With r2SCAN meta-GGA, we obtain for an O atom (bonded to 1 In, 1 Ga and 1 Zn; to 1 Ga and 2 Zn without the defect; 2.56 Å from the defect) at an O vacancy holding two H (charge 0; as two H on metals; the missing O was bonded to 2 In, 1 Ga and 1 Zn; nearest metals In at 2.0 Å, In at 2.2 Å, Ga at 2.3 Å, Zn at 2.8 Å and Ga at 3.3 Å) in amorphous In-Ga-Zn oxide (In:Ga:Zn = 3:1:2) (remark: not checked against measurements; a learned potential made the glass; includes a lasting rearrangement of the glass; with the core hole its sign may differ) an initial-state O 1s binding-energy shift (relative to its element's mean in the defect-free film) of -0.67 eV and an initial-state O 1s binding-energy shift (relative to the same atom without the defect) of 0.00 eV.
Calculations on the etch reaction 1/2 Al2O3(s) + 3 HCl(g) + 2 CH3CN(g) → AlCl3(CH3CN)2(g) + 1.5 H2O(g) of Al2O3(s) in R-3c with HSE06-D3(BJ)//r2SCAN+rVV10 (remark: only r2SCAN+rVV10 has a lab check's verdict) yield an overall reaction energy per atom removed of -0.13 eV.
Calculations on the lithium-zinc pair (Li(Ga)–Zn(Ga)) in hexagonal GaN (energetically preferred configuration in each charge state) with DD-r2SCAN (remark: the pair may not be bound; not checked against measurements) yield a transition level above valence band (-2/-3) of 2.34 eV, a pressure coefficient of the transition level's height above the valence band (-2/-3) of 4 meV/GPa and a pressure coefficient of the transition level's depth below the conduction band (-2/-3) of 34 meV/GPa.
With HSE06 hybrid DFT, we obtain for palladium at the titanium position (Pd(Ti)) in rutile TiO2 in P42/mnm, tetragonal (total magnetic moment 2 μB for q = +2 and 1 μB for q = +1) (remark: the same atoms are lower as another defect; depends on the cell's size; such energies were too low in their lab check) a vertical emission energy if radiative (electron capture at charge +2) of 2.04 eV.
Calculations on the reaction Al(CH3CH(CH2)CH3)2* + Ti(N(CH3)2)2Cl2* → Al(CH3CH(CH2)CH3)2Cl* + Ti(N(CH3)2)2Cl* on Al-terminated Al3Ti(110) with harmonic transition-state theory on RPBE//rev-vdW-DF2 (remark: close to its periodic image, so may depend on the cell's size; only an estimate, as no saddle converged) yield a log10 of the forward rate constant in s⁻¹ (200 °C, per site at unit coverages) of 3.3, a log10 of the forward rate constant in s⁻¹ (300 °C, per site at unit coverages) of 5.0, a log10 of the forward rate constant in s⁻¹ (400 °C, per site at unit coverages) of 6.1 and a log10 of the backward rate constant in s⁻¹ (300 °C, per site at unit coverages) of 4.1.
With LDA on r2SCAN+rVV10 geometries, we obtain for an antipolar Pbca HfO2 (100) slab in vacuum (6 cation layers) (indexing cell 10.0 Å × 5.2 Å × 5.0 Å, H2O uptake of 1 per 26 Å² per side) (remark: the same calculation in r2SCAN+rVV10 missed its lab check; the bare film is only metastable) an energy change from the bare film (per H2O taken up, negative if favorable) of -2.315 eV.
Calculations on the reaction Ga(C2H5)3(g) → Ga(C2H5)2* + C2H5* (dissociative adsorption) at two atoms of one trimer (bare As and bare As) on InAs(111)B-2×2 free of foreign adsorbates (cell cross-section 1.92 nm² parallel to the surface) with transition-state theory on r2SCAN+rVV10 (remark: this method missed its lab check on barriers) yield a log10 of the rate constant of crossing the barrier in s⁻¹ (from the adsorbed state, 400 °C) of 1.9, a log10 of the rate constant of crossing the barrier in s⁻¹ (from the adsorbed state, 550 °C) of 3.8 and a log10 of the rate constant of crossing the barrier in s⁻¹ (from the adsorbed state, 700 °C) of 5.1.
With r2SCAN+rVV10//rev-vdW-DF2, we obtain for the reaction 2 Ni(iPr-dad)2(g) + 1/2 Si2Cl6(g) → Ni2Si(s) + 4 CH3CN(g) + 6 C2H4(g) + 4 C2H2(g) + 4 HCN(g) + 13/2 H2(g) + 3 HCl(g) (iPr-dad: 1,4-diisopropyl-1,4-diazabutadiene) (remark: this method missed its lab check, putting depositions too far uphill) an electronic reaction energy of 29.92 eV, a reaction free energy with each gas at 1 bar (200 °C) of 7.93 eV, a reaction free energy with each gas at 1 bar (300 °C) of 4.03 eV and a reaction free energy with each gas at 1 bar (400 °C) of 0.13 eV.